Calculated properties

| formula | space group | functional | volume [Å³ per atom] |
|---|---|---|---|
| orthorhombic MgLiK2Cl5 | Cmc2_1 | r2SCAN+rVV10 | 24.2 |
| Sr4Tc3O10 | I4/mmm | r2SCAN | 13.1 |
| Ag2CuPdF6 | P21/c | r2SCAN+U | 13.2 |
| Rb2TmBiS4 | P2/m | r2SCAN+rVV10 | 27.2 |
| orthorhombic Ga3V12Si | Pmmm | r2SCAN | 13.4 |
| orthorhombic ScCuCaSe3 | Cmcm | r2SCAN | 21.5 |
| rhombohedral PtSr3KO6 | R-3c | r2SCAN | 14.8 |
| cubic U3PaCs4O12 | Im-3m | r2SCAN+U | 17.0 |
| TaNbFe2Sb2 | Pm | r2SCAN | 17.3 |
| triclinic La3CBr5 | P-1 | r2SCAN+rVV10 | 31.8 |
| rhombohedral TcPm6O12 | R-3 | r2SCAN | 14.8 |
| Bi5O7F | P-1 | r2SCAN+rVV10 | 17.0 |
| tetragonal RuNi2U | P4/mmm | r2SCAN | 14.2 |
| tetragonal Ga2Cu2Hf | P4/nmm | r2SCAN | 15.1 |
| monoclinic V6P7O24 | P2_1/m | r2SCAN+U | 11.7 |
| tetragonal PtIr2Ni | I-4m2 | r2SCAN | 13.6 |